First-principles data

Formula & Case & Method & Remark & Result \\
\hline
dried amorphous SiO₂ substrate with exposed, strained silicon sites and 1.4 × 10¹⁴ free OH groups per cm² & C atom (bonded to 3 H and N; one of 2 alike) of intact adsorbed HNMe2, 0.69 nm⁻² coverage & r2SCAN on r2SCAN+rVV10 geometries & one small patch, and a learned potential made the glass; the surface is metastable, as it has a lower form & Bader charge of C (ground state) 0.31 e; Bader charge of C (with the core hole, counting its charge) -0.77 e; adsorbate's gain of Bader electrons with the core hole (which overstates the charge transfer) 0.10; range of the initial-state C 1s shifts over the like atoms (highest less lowest) 0.09 eV \\
Ru(0001), with a full layer of H in fcc hollows & C atom (in C7H20NSi, which has no bond to the surface; bonded to 3 H and C; one of 2 alike) of reacted SiMe3(NEt2) (turned into C7H20NSi (with H from the slab, with no bond to the surface)), coverage 0.99 per nm² & r2SCAN on r2SCAN+rVV10 geometries & other products may be lower & Bader charge of C (ground state) 0.01 e; range of the initial-state C 1s shifts over the like atoms (highest less lowest) 0.30 eV \\